Computed values

[PBEsol on HSE06 geometries] SiO2 on Si(001) with in-plane ε_xx = ε_yy = +1.5% (tensile), Si vacancy (charge +1; spin moment 1 μB; 7.6 Å into the Si from the interface; nearest its centre are Si at 2.0 Å, Si at 2.1 Å and Si at 2.5 Å) in a stack (remark: atoms' shifts narrowly missed their lab check; one small model of the interface): initial-state contribution to the defect-induced Si 2p binding-energy shift ΔE_B, averaged over 3 atoms 3.8 Å from the defect center (algebraically lower of 2 distinct shifts at that distance) = 0.24 eV, defect-induced ΔE_B(Si 2p) (initial state, one atom 3.8 Å from the defect center, higher of 2 distinct values there) = 0.36 eV, initial-state ΔBE of Si 2p induced by the defect, mean of 2 atoms at 3.9 Å from the defect's centre, the 3rd most positive of 3 sorts at that distance = 0.13 eV, defect-induced initial-state Si 2p core-level shift averaged over 2 atoms at 3.9 Å from the defect centre, 2nd highest of the 3 groups at that distance = 0.23 eV, defect-induced chemical shift of the silicon 2p binding energy (initial state, one atom, highest value among 3 environments at 3.9 Å from the defect centre) = 0.36 eV, defect-induced Si 2p core-level binding-energy shift without final-state effects, for an individual atom 4.1 Å from the defect centre = 0.33 eV